Computed values

elementary step CH₃CH(CH₃)OH* → CH₃C(CH₃)OH* + H* on the Rh(111) surface precovered by 2.5 Me-amd nm⁻², 1.57 nm² cell, Me-amd: N,N'-dimethylacetamidinate by harmonic transition-state theory on r2SCAN+rVV10//rev-vdW-DF2 (remark: the same calculation in rev-vdW-DF2 missed its lab check on clean surfaces' barriers; any barrier to entering the layer is left out; the slab's lower magnetic state isn't used; may be too fast, as any rise to the separated fragments isn't counted) => log10 of the reaction probability per collision from the gas (300 °C, if the layer doesn't block it) -3.3
GeS₂ in non-crystalline form, one CO molecule, at one cell's bottleneck, in a ring of 8 Ge and 8 S atoms, centred 2.48 Å from the nearest atom of the undisturbed glass, closest contact O to S 2.95 Å by r2SCAN on r2SCAN+rVV10 geometries (remark: not checked against measurements; a learned potential made the glass) => barrier to permeation (highest point of the easiest path through the glass, relative to the free gas) 0.70 eV, barrier to diffusion (highest point of the easiest path through the glass, relative to the lowest site) 0.74 eV
α-cristobalite SiO2(101) with 4.9 single silanols per nm², reaction O-GaEt2* + O3 → O-GaEt(OOOEt)* (oxidant's insertion; following O-H* + GaEt3 → O-GaEt2* + C2H6; the grafted Ga is bonded to one O and one OH of the surface), 1.63 nm² cell by ωB97M-V//r2SCAN+rVV10 (remark: not checked against measurements; a barrierless path may exist; a higher saddle may lie on the way; one determinant describes ozone poorly; the saddle covers only a later part of the step; the saddle covers only part of the step) => reverse barrier 2.60 eV
hafnon (HfO₄Si), Mn(Hf), charge +1, spin 2, about Cs symmetry, nucleus: Si with 4 O at 1.59 to 1.64 Å, 2.64 Å from the atom with the most spin by r2SCAN on HSE06 geometries (remark: the ground state is unsure; the isotropic part lacks core polarization) => isotropic ²⁹Si hyperfine coupling a -3.67 MHz, axial ²⁹Si hyperfine coupling b (A∥ = a + 2b) -0.79 MHz
monoclinic O₂Zr, Al(Zr)–Ga(Zr) pair, charge -2, atom: O with 1 Al at 1.92 Å and 2 Zr at 2.13 to 2.17 Å, 1.9 Å from the defect by r2SCAN ΔSCF (remark: such values missed their lab check) => core-level O 1s binding-energy shift (relative to the same site in the perfect crystal) -0.89 eV, core-level O 1s binding-energy shift (relative to the mean over O's sites in the perfect crystal) -0.66 eV, initial-state part of the O 1s shift (relative to the same site in the perfect crystal) -0.95 eV, final-state (screening) part of the O 1s shift (relative to the same site in the perfect crystal) 0.06 eV
TiBr₄/C54-TiSi₂(111) (Si termination, H precoverage 17.6 nm⁻²), 1.36 nm² cell by optB88-vdW//rev-vdW-DF2 (remark: the layer has a lower arrangement that the search missed; the search may have missed a lower arrangement of the layer; may include a further rebuilding of the surface; a rough estimate, and no saddle; the path's top lies elsewhere) => energy to press the molecule through the layer, relative to the gas 0.17 eV
bare hexagonal La₂O₃(0001), band of the rock of CH3 bonded to N (mixed with the skeletal bend at N bonded to two C and two La; the 4th highest in wavenumber of 4 such; one mode per cell) at the reacting site after the step SiMe3(NMe2) → SiMe3* + NMe2*, 1.2 nm² cell by r2SCAN+rVV10 (remark: such values missed their lab check in r2SCAN+rVV10; the product may have lower forms) => harmonic wavenumber 502 cm-1, harmonic wavenumber with D in place of H 420 cm-1
solid Mo(C11H19N2)4 (C11H19N2 has SMILES CC(C)(C)c1cc(C(C)(C)C)[n-]n1), molecular crystal, space group C2/c, 2 formula units per primitive cell by r2SCAN-D4//rev-vdW-DF2 (remark: the same calculation in rev-vdW-DF2 missed its lab check on differences between like compounds) => static sublimation energy (no vibrations) 162.3 kJ/mol, sublimation enthalpy at 298 K (estimated as the static energy minus 2RT) 157.3 kJ/mol, D4 dispersion part of the static sublimation energy 128.9 kJ/mol
rutile (O₂Ti), Mn(Ti), charge -2, spin 5/2, about D2h symmetry, nucleus: O with 2 Ti at 1.86 to 1.87 Å and 1 Mn at 2.07 Å, 2.07 Å from the atom with the most spin, mean of 2 alike by PBEsol on HSE06 geometries => isotropic ¹⁷O hyperfine coupling a -6.14 MHz, axial ¹⁷O hyperfine coupling b (A∥ = a + 2b) -0.14 MHz, quadrupole coupling eQVzz/h of ¹⁷O -1.86 MHz, net spin on the atom (in its Voronoi cell) 0.029 electrons
clean NiSi(010) (Pnma setting, b the shortest axis), N atom (bonded to C and W) of intact adsorbed W(NtBu)2(NMe2)2, coverage 0.44 per nm² by r2SCAN on r2SCAN+rVV10 geometries (remark: the thin slab distorts; the surface is metastable, as it has a lower form; partly dissociated, with a bond stretched by over 18%) => Bader charge of N (ground state) -1.12 e, Bader charge of N (with the core hole, counting its charge) -1.11 e, adsorbate's gain of Bader electrons with the core hole (which overstates the charge transfer) 0.92
gaseous AlEt, name: ethylaluminium by binary-encounter-Bethe (BEB) theory on G0W0 levels//ωB97X-D3(BJ) (remark: this method missed its lab check) => peak total electron-impact ionization cross section 10.3 Å²
monoclinic HfO₂, F(O)–S(O) pair, charge 0, spin 1/2, on the O site with 3 Hf at a mean 2.08 Å and the O site with 3 Hf at a mean 2.08 Å, about C1 symmetry, nucleus: Hf with 7 O at 2.05 to 2.27 Å, 3.49 Å from the atom with the most spin by DD-PBE0 on HSE06 geometries (remark: this charge is never the stable one) => net spin on the atom (in its Voronoi cell) 0.012 electrons
4H-CSi, Mg(Si)–Fᵢ pair, in its lowest form at each charge by DD-r2SCAN (remark: the spin is unsure; not checked against measurements) => lowest principal value of the elastic dipole (positive if it expands the crystal) (charge +1, Fermi level at the valence band top) 18.9 eV, middle principal value of the elastic dipole (positive if it expands the crystal) (charge +1, Fermi level at the valence band top) 19.6 eV, highest principal value of the elastic dipole (positive if it expands the crystal) (charge +1, Fermi level at the valence band top) 27.4 eV
β-Si3N4 (P63/m), Ti on Si's site next to a vacancy of N, on the N site with 3 Si neighbours at a mean 1.73 Å, net spin 1 μB at charge 0 and 0 μB at charge -1 by HSE06 hybrid DFT (remark: such values missed their lab check) => relaxation energy (charge 0, from the geometry of charge -1) 0.84 eV, Huang Rhys factor (charge 0, from the geometry of charge -1) 17, effective phonon energy (charge 0, along the 0/-1 configuration coordinate) 42 meV, relaxation energy (charge -1, from the geometry of charge 0) 0.90 eV, Huang Rhys factor (charge -1, from the geometry of charge 0) 16, effective phonon energy (charge -1, along the 0/-1 configuration coordinate) 47 meV
Al(CH3)Cl2 adsorbed on Al-terminated NiAl(100) by detailed balance with unit sticking on r2SCAN+rVV10//rev-vdW-DF2 (remark: the same calculation in rev-vdW-DF2 missed its lab check on binding energies) => log10 of the desorption rate constant in s⁻¹ (200 °C) -11.3, log10 of the desorption rate constant in s⁻¹ (300 °C) -6.4, log10 of the desorption rate constant in s⁻¹ (400 °C) -3.0
NH₂ on GaAs(110) where each outermost Ga holds one OH and each outermost As holds one H, coverage 0.74 per nm², reacted: NH3 (with H from the surface, unbound) by HSE06-D3//r2SCAN+rVV10 (remark: not checked against measurements; the surface is metastable, as it has a lower form; other products may be lower) => reactive adsorption energy from the gas (negative if exothermic) -2.26 eV
six-coordinated surface site of ScF₃(100), reaction Sc* + 3 F* + 3 SiI4(g) → Sc vacancy + ScI3(g) + 3 SiFI3(g) at a top Sc atom (originally bonded to 6 F), 1.62 nm² cell by RPBE//r2SCAN+rVV10 (remark: r2SCAN+rVV10 missed its lab check on which materials etch; includes a rearrangement of the surface; the vacancy's form may be peculiar to r2SCAN+rVV10) => overall reaction energy per atom removed 3.52 eV
MoSi₂ (I4/mmm), free-standing (110) nanofilm (thickness 2.94 nm), 13 atomic layers, with 5.6 N atoms/nm² adsorbed in an ordered layer on the top face by r2SCAN meta-GGA (remark: this method missed its lab check on elements' work functions) => work function (mean of the top and bottom faces) 4.50 eV
a shorted capacitor of wurtzite Al0.67Sc0.33N (0001) between W(110) electrodes, 8 cation planes thick, ordered alloy with zigzag chains of the rarer cation, bcc W strained to fit the film, abrupt single-domain model, with 1/3 N removed for each outermost cation at its top interface, polarized away from the top interface, at the interface that the polarization points toward by r2SCAN+rVV10 (remark: not checked against measurements) => distance from the film's outermost cations to the electrode's first plane 2.61 Å, buckling of the electrode's first plane 0.36 Å, Bader charge of the nearer half of the electrode -3.79 e/nm², mean Bader charge of the film's outermost N -2.21 e, greatest height of the film's N beyond its outermost cations -0.33 Å
initially bare ZrN(100), after adsorbing 14.3 Br per nm², 0.84 nm² cell by RPBE//r2SCAN+rVV10 (remark: a rebuilt layer, which a real surface needn't reach; its electronic state is in doubt) => work function 5.08 eV, change in work function from the unmodified surface 2.95 eV
amorphous As2Se3, one NH3 molecule, at one cell's lowest site, centred 1.93 Å from the nearest atom of the undisturbed glass, closest contact N to As 2.05 Å by rev-vdW-DF2 on r2SCAN+rVV10 geometries (remark: not checked against measurements; a learned potential made the glass; bonds of the glass change) => solution energy (from the free gas, negative if bound) -0.60 eV
holmium-doped tetragonal HfO₂ (space group P42/nmc) with Ho on 12.5% of its cation sites and compensating vacancies on 3.12% of its O sites, stress-free, one quasi-random Hf28Ho4O62 cell by HSE06 hybrid DFT (remark: not checked against measurements; the tetragonal cell is distorted, and is tetragonal only on average; 4f levels left out) => calculated band gap (counting any defect levels) 5.97 eV
gaseous AlMe2(SH), name: dimethyl(sulfanyl)aluminium by binary-encounter-Bethe (BEB) theory on Hartree-Fock orbitals with an ωB97M-V threshold (remark: this method missed its lab check) => peak total electron-impact ionization cross section 12.9 Å²
clean InAs(110), neutral N atom on As's site, 1.57 nm² cell by HSE06-D3(BJ)//r2SCAN+rVV10 (remark: r2SCAN+rVV10 missed its lab check) => segregation energy from the sixth atomic layer to the top atomic layer (negative if favourable) -0.05 eV, segregation energy from the sixth atomic layer to the second atomic layer (negative if favourable) -0.23 eV, segregation energy from the sixth atomic layer to the third atomic layer (negative if favourable) 0.10 eV, segregation energy from the sixth atomic layer to the fourth atomic layer (negative if favourable) -0.03 eV
W(NtBu)2(NMe2)2 adsorbed on fluorinated bixbyite In2O3(111), with 3.4 bridging F per nm², coverage 0.56 per nm², intact by r2SCAN+rVV10 (remark: not checked against measurements; a bond of the surface opens) => adsorption energy (negative if bound) -2.43 eV
the aqueous equilibrium [TiO(H2O)5]²⁺ + C3H6O3 ⇌ [Ti(C3H5O3)(OH)(H2O)3]²⁺ + 2 H2O, ligand, in any protonation state: L-lactate by PBE0-D3(BJ)/SMD//B3LYP-D4 with 12 explicit outer waters (remark: not checked against measurements, and ωB97M-V/SMD's mean absolute error on binding constants is 2.5 log units) => log10 of the equilibrium constant at 25 °C 5.3
dissociation of adsorbed WOCl₄ into WOCl₃* and Cl* on Si-terminated WSi₂(112) (tetragonal phase) bearing 3.2 N(CH₃)₂ per nm², 1.24 nm² cell by optB88-vdW//rev-vdW-DF2 (remark: the same calculation in rev-vdW-DF2 missed its lab check on clean surfaces' barriers; the layer rearranges into a higher form than its reference, and a lower one may exist; the clean surface was searched harder than the layer; the clean surface's value is doubtful) => energy of the transition state less that on the clean surface, both relative to the gas 0.71 eV
zinc-blende GaP, N(P)–V(P) pair, charge 0, spin 1/2, about C1 symmetry, nucleus: P with 4 Ga at 2.35 to 2.45 Å, 2.45 Å from the atom with the most spin by PBEsol on HSE06 geometries (remark: this charge is never the stable one) => net spin on the atom (in its Voronoi cell) 0.060 electrons
amorphous indium-zinc oxide (1:5 In:Zn), O atom (bonded to 2 In and 2 Zn at 2.07 to 2.40 Å), defect-free, quenched sample 5 by r2SCAN with semicore states (remark: such values missed their lab check; a learned potential made the glass) => quadrupole coupling C_Q of ¹⁷O 4.23 MHz
wurtzite AlN, Sc(Al)–Ti(Al) pair, charge -1, spin 1, about Cs symmetry, nucleus: Al with 4 N at 1.81 to 1.91 Å, 3.18 Å from the atom with the most spin, mean of 2 alike by DD-PBE0 on HSE06 geometries => quadrupole coupling eQVzz/h of ²⁷Al -4.01 MHz, net spin on the atom (in its Voronoi cell) 0.009 electrons
the gas-phase oxidative addition Ir(hfac)(CO)2 + H2O → IrH(hfac)(OH)(CO)2, hfac: hexafluoroacetylacetonate by transition-state theory with Eckart tunneling on PW6B95-D3(BJ)//ωB97X-D3(BJ) (remark: the same calculation in ωB97M-V missed its lab check on rates; may be far slower at low pressure) => log10 of the rate constant in cm³ molecule⁻¹ s⁻¹ (100 °C, high-pressure limit) -36.0, log10 of the rate constant in cm³ molecule⁻¹ s⁻¹ (200 °C, high-pressure limit) -31.3, log10 of the rate constant in cm³ molecule⁻¹ s⁻¹ (300 °C, high-pressure limit) -28.1, log10 of the rate constant in cm³ molecule⁻¹ s⁻¹ (400 °C, high-pressure limit) -25.9
clean InAs(111)B-2×2, reaction Al(CH3)3(g) → Al(CH3)2* + CH3* (dissociative adsorption) at two atoms of one trimer (bare As and bare As), 1.92 nm² cell by transition-state theory on ωB97M-V//r2SCAN+rVV10 (remark: r2SCAN+rVV10 missed its lab check on barriers) => log10 of the rate of crossing the barrier in s⁻¹ (from the gas at 1 Torr, per free site, 400 °C) -5.8, log10 of the rate of crossing the barrier in s⁻¹ (from the gas at 1 Torr, per free site, 550 °C) -4.7, log10 of the rate of crossing the barrier in s⁻¹ (from the gas at 1 Torr, per free site, 700 °C) -3.9, log10 of the rate constant of crossing the barrier in s⁻¹ (from the adsorbed state, 400 °C) 1.4, log10 of the rate constant of crossing the barrier in s⁻¹ (from the adsorbed state, 550 °C) 3.4, log10 of the rate constant of crossing the barrier in s⁻¹ (from the adsorbed state, 700 °C) 4.8